First-principles data

When a (110)-oriented RhPt₂Ni₂Al₅ surface (No. 123) (6.2 Å thick film) is calculated with r2SCAN, the mean distance to the closest neighbouring atom is 2.510 Å, the slab thickness d between the centres of the outermost atoms is 4.439 Å and the minimum distance between any two atoms is 2.378 Å. When the (110) surface of Sr4CaO5 (I4/m) (22.6 Å film) is calculated with HSE06, the mean distance to the closest neighbouring atom is 2.450 Å, the slab thickness d between the centres of the outermost atoms is 21.40 Å and the minimum distance between any two atoms is 2.293 Å. We ran HSE06 on the (010) surface of CaYCuTe3 (P21/m) (4.2 Å film) and found that its mean distance to the closest neighbouring atom is 2.778 Å, its slab thickness d between the centres of the outermost atoms is 3.600 Å and its minimum distance between any two atoms is 2.596 Å. We ran r2SCAN on a (112̄0)-oriented IrB surface (No. 187) (4.5 Å thick film) and found that its mean distance to the closest neighbouring atom is 2.085 Å, its slab thickness d between the centres of the outermost atoms is 2.972 Å and its minimum distance between any two atoms is 2.041 Å. When a 2D slab of Ta₂WMoO₁₁ (No. 160) (1-layer) is calculated with r2SCAN+rVV10, the mean distance to the closest neighbouring atom is 1.806 Å, the thickness t measured between outermost atomic centres is 9.114 Å and the a-axis length is 5.670 Å. We ran PBEsol on a (112̄0)-oriented CePdP surface (No. 194) (6.2 Å thick film) and found that its mean distance to the closest neighbouring atom is 2.565 Å, its slab thickness d between the centres of the outermost atoms is 4.350 Å and its minimum distance between any two atoms is 2.374 Å. When the (100) surface of Nb2PdSi2 (P4/mbm) (19.1 Å film) is calculated with r2SCAN, the mean distance to the closest neighbouring atom is 2.469 Å, the slab thickness d between the centres of the outermost atoms is 17.88 Å and the minimum distance between any two atoms is 2.337 Å. When a (100)-oriented In₃SnBi surface (No. 12) (11.4 Å thick film) is calculated with PBEsol, the mean distance to the closest neighbouring atom is 3.035 Å, the slab thickness d between the centres of the outermost atoms is 10.04 Å and the minimum distance between any two atoms is 2.997 Å. When a (001) film of CsNaZnS2 (about 8 Å thick (on the ordered crystal's own axes), with O for the outermost S) is calculated with PBEsol, the mean distance to the closest neighbouring atom is 2.296 Å, the thickness t measured between outermost atomic centres is 5.734 Å and the substituent–host nearest-neighbor distance in the film is 1.811 Å. We ran PBEsol on a (001) film of Ta4Au (about 11 Å thick ({110} on the underlying cubic axes), with V for the outermost Ta) and found that its mean distance to the closest neighbouring atom is 2.624 Å, its thickness t measured between outermost atomic centres is 8.375 Å and its substituent–host nearest-neighbor distance in the film is 2.574 Å. We ran r2SCAN on a (101̄0)-oriented Zr₂TiN surface (No. 194) (11.0 Å thick film) and found that its mean distance to the closest neighbouring atom is 2.361 Å, its slab thickness d between the centres of the outermost atoms is 9.615 Å and its minimum distance between any two atoms is 2.181 Å. When the (100) surface of LaScTiIr2 (I-4m2) (4.3 Å film) is calculated with r2SCAN, the mean distance to the closest neighbouring atom is 2.533 Å, the slab thickness d between the centres of the outermost atoms is 2.888 Å and the minimum distance between any two atoms is 2.361 Å. We ran r2SCAN on a (001)-oriented RhPt₈Al₂ surface (No. 12) (17.7 Å thick film) and found that its mean distance to the closest neighbouring atom is 2.611 Å, its slab thickness d between the centres of the outermost atoms is 16.98 Å and its minimum distance between any two atoms is 2.505 Å. We ran HSE06 on a (110)-oriented PbCO₂Cl surface (No. 12) (4.1 Å thick film) and found that its mean distance to the closest neighbouring atom is 1.759 Å, its slab thickness d between the centres of the outermost atoms is 2.491 Å and its minimum distance between any two atoms is 1.245 Å. We ran HSE06 on a (112̄0)-oriented Al₂AsSb surface (No. 156) (10.4 Å thick film) and found that its mean distance to the closest neighbouring atom is 2.511 Å, its slab thickness d between the centres of the outermost atoms is 9.230 Å and its minimum distance between any two atoms is 2.389 Å. We ran r2SCAN on a (110)-oriented Y₅Cu₄Al surface (No. 123) (4.9 Å thick film) and found that its mean distance to the closest neighbouring atom is 2.772 Å, its slab thickness d between the centres of the outermost atoms is 2.908 Å and its minimum distance between any two atoms is 2.719 Å. We ran HSE06 on a (110)-oriented β-ZnMoO₄ surface (3.6 Å thick film) and found that its mean distance to the closest neighbouring atom is 1.772 Å, its slab thickness d between the centres of the outermost atoms is 3.477 Å and its minimum distance between any two atoms is 1.701 Å. When a (010)-oriented LaCoC surface (No. 14) (9.4 Å thick film) is calculated with r2SCAN, the mean distance to the closest neighbouring atom is 2.066 Å, the slab thickness d between the centres of the outermost atoms is 8.327 Å and the minimum distance between any two atoms is 1.789 Å. When a (112̄0)-oriented InBP₂ surface (No. 156) (7.2 Å thick film) is calculated with r2SCAN, the mean distance to the closest neighbouring atom is 2.144 Å, the slab thickness d between the centres of the outermost atoms is 6.978 Å and the minimum distance between any two atoms is 1.862 Å. When a (110)-oriented Ti₃In surface (No. 225) (9.3 Å thick film) is calculated with PBEsol, the mean distance to the closest neighbouring atom is 2.746 Å. When a (101)-oriented Nb₅W₄Mo surface (No. 123) (9.4 Å thick film) is calculated with r2SCAN, the mean distance to the closest neighbouring atom is 2.686 Å, the slab thickness d between the centres of the outermost atoms is 8.536 Å and the minimum distance between any two atoms is 2.563 Å. We ran r2SCAN on a (0001)-oriented Ti₆Sn₂O surface (No. 164) (14.2 Å thick film) and found that its mean distance to the closest neighbouring atom is 2.270 Å, its slab thickness d between the centres of the outermost atoms is 12.47 Å and its minimum distance between any two atoms is 2.070 Å. We ran r2SCAN on the (110) surface of WMoSi2 (P4mm) (6.7 Å film) and found that its mean distance to the closest neighbouring atom is 2.572 Å, its slab thickness d between the centres of the outermost atoms is 4.728 Å and its minimum distance between any two atoms is 2.526 Å. We ran r2SCAN on a (101̄0)-oriented Y₄PdAg₂Ga surface (No. 166) (4.3 Å thick film) and found that its mean distance to the closest neighbouring atom is 2.903 Å, its slab thickness d between the centres of the outermost atoms is 3.400 Å and its minimum distance between any two atoms is 2.728 Å.